At the r2SCAN+D3(BJ)-ATM level, a (11-20)-oriented surface of In$_{5}$N$_{3}$P$_{2}$ (R3m, rhombohedral) (7.5 Å thick layer) shows an ionization potential of 5.4 eV.
At the LAK level, a (010)-oriented surface of ordered Sc$_{0.5}$In$_{0.5}$N (Pmc2$_{1}$, orthorhombic) (18.3 Å thick layer) shows an ionization potential of 5.3 eV.
At the HSE06 level, a (10-11)-oriented surface of α-quartz germanium(IV) oxide (10.3 Å thick layer) shows an ionization potential of 8.6 eV.
At the HSE12 level, a (001)-oriented surface of V$_{2}$TiO$_{5}$ (Cmcm, orthorhombic) (14.6 Å thick layer) shows an ionization potential of 5.3 eV.
At the r²SCAN level, a (11-20)-oriented surface of SrIn$_{2}$SnO$_{6}$ (R-3, rhombohedral) (11.1 Å thick layer) shows an ionization potential of 6.7 eV.
At the rVV10 level, a 2D sheet of ZrPt$_{2}$S$_{6}$ (C2/m, monoclinic) (thickness 1 layer) shows an ionization potential of 6.2 eV.
At the r2SCAN+D3(BJ)-ATM level, a (001)-oriented surface of MgGaAs (C2, monoclinic) (22.5 Å thick layer) shows an ionization potential of 3.4 eV.
At the HSE06 level, a (11-20)-oriented surface of BaIrGeO$_{6}$ (P312, trigonal) (5.1 Å thick layer) (remark: not the ground state) shows an ionization potential of 7.4 eV.
According to HISS, a (110)-oriented surface of NaCl-type strontium monosulfide (10.6 Å thick layer) has an ionization potential of 4.9 eV.
According to HSE06, a (11-20)-oriented surface of PbVAsO$_{6}$ (P312, trigonal) (10.0 Å thick layer) has an ionization potential of 7.7 eV.
At the PBEsol level, a (10-10)-oriented surface of NaGeSb (P6$_{3}$mc, hexagonal) (3.5 Å thick layer) shows an ionization potential of 4.6 eV.
At the WC level, a (11-20)-oriented surface of α-Zr$_{2}$N$_{2}$S (3.6 Å thick layer) shows an ionization potential of 4.6 eV.
According to r2SCAN+D3(BJ)-ATM, the (010) surface of FrSeO2F (P21/m) (16.5 Å film) has an ionization potential of 6.8 eV.
According to LDA, a 2D sheet of ordered HfS$_{1.6}$Se$_{0.4}$ (C2/m, monoclinic) (2 monolayers) has an ionization potential of 6.3 eV.
According to r2SCAN+D3(BJ), a 2D sheet of ordered In$_{0.5}$Ga$_{0.5}$Te (remark: doubtful) has an ionization potential of 5.6 eV.
According to PBEsol, a (100)-oriented surface of NaO$_{2}$Cl (C2/c, monoclinic) (8.7 Å thick layer) has an ionization potential of 5.2 eV.
At the HSE06 level, a (100)-oriented surface of ordered In$_{0.8}$Al$_{0.2}$Sb (I-4m2, tetragonal) (4.6 Å thick layer) shows an ionization potential of 5.2 eV.
According to LDA+U+SOC, a (0001)-oriented surface of plutonium(III) chloride (PuCl$_{3}$) (P6$_{3}$/m, hexagonal) (4.2 Å thick layer) has an ionization potential of 7.1 eV.
According to r2SCAN+rVV10, a 2D sheet of TlAu$_{3}$O$_{6}$ (C2/m, monoclinic) (2 monolayers) has an ionization potential of 6.9 eV.
At the EV93 level, a 2D sheet of InSbSe$_{3}$ shows an ionization potential of 4.9 eV.
At the HSE12+SOC level, a 2D sheet of Pb$_{4}$O$_{2}$SBr$_{2}$ (C2/m, monoclinic) (thickness 1 layer) shows an ionization potential of 6.1 eV.
At the r2SCAN+D3(BJ) level, a 2D sheet of aluminium thiophosphate (AlPS$_{4}$) (C2/m, monoclinic) (3 monolayers) shows an ionization potential of 6.4 eV.
According to r²SCAN, the (100) surface of In3N2P (Imm2) (3.7 Å film) has an ionization potential of 5.5 eV.
According to HSE06, a (100)-oriented surface of ordered Hg$_{0.75}$Zn$_{0.25}$Se (I-42m, tetragonal) (12.0 Å thick layer) has an ionization potential of 6.6 eV.